## ZnCoY<sub>2</sub> [No. 123]
PBEsol results
magnetic moment: 0.11 μB per atom

## CaMn2NP, (100) film, about 7 Å thick (on the ordered crystal's own axes), with Zn for the outermost Mn
HSE06 results
magnetic moment: 0.64 μB per atom

## Mn<sub>5</sub>WTi<sub>4</sub> [No. 123]
PBEsol results
magnetic moment: 0.16 μB per atom

## post-perovskite IrCaO<sub>3</sub>(110) slab, 12.1 Å slab
HSE06 results
remark: doubtful
magnetic moment: 0.20 μB per atom

## scheelite-type USiO<sub>4</sub>
LDA (VWN) results
magnetic moment: 0.33 μB per atom

## CrCoS<sub>2</sub>Br<sub>2</sub> [No. 11], nanosheet, 1 ML
HSE03 results
magnetic moment: 0.50 μB per atom

## ZrFeSb [P63mc], (11-20) surface, 8.6 Å film
MS0 results
magnetic moment: 0.66 μB per atom

## RhSe<sub>2</sub>O<sub>8</sub> [No. 12]
r²SCAN+D3(BJ) results
magnetic moment: 0.09 μB per atom

## RuTaPb<sub>2</sub>O<sub>6</sub> [No. 148]
r²SCAN+rVV10 results
magnetic moment: 0.10 μB per atom

## IrBa(11-20) slab [No. 166], 6.5 Å slab
r²SCAN results
magnetic moment: 0.17 μB per atom

## Pu4Sb3P [Pm-3m]
HSE12s results
magnetic moment: 2.51 μB per atom

## MnCuSrSe<sub>3</sub>(110) slab [No. 63], 7.5 Å slab
r²SCAN results
magnetic moment: 0.67 μB per atom